* interstitially incorporated Na in amorphous Ni₅₀Ta₅₀, relaxed from the largest voids, site-averaged: r²SCAN (remark: a learned potential made the glass) Bader effective charge of Na at its stable site, positive for electron loss 0.71 e, Na Bader volume at the local minimum 6.7 Å3, magnetic moment of Na at its equilibrium site 0 μB, dNN of Na at its relaxed site 2.46 Å
* GaP [F4̄3m], Na interstitial at the (111) CTB, rotation twin, q = +1: r2SCAN (VASP) Bader charge of Na at the lowest-energy site in the fault 0.8 e, d_min(Na–P) at the minimum-energy site in the fault 2.626 Å, QTAIM charge of Na at a site remote from the fault 0.8 e, shortest Na–Ga bond length far from the fault 2.561 Å
* Ti₂CN [I4₁/amd], vacancy-mediated Na diffusion, ordered alloy, substitutional on the Ti site, paired with a Ti vacancy: r²SCAN Bader charge of Na in the lowest-energy configuration 0.80 e, magnetic moment of Na in the lowest-energy state 0 μB, ground-state relaxation volume 1.6 Å3, shortest Na-N distance in the lowest-energy state 2.21 Å, shortest Na-C distance in the lowest-energy state 2.24 Å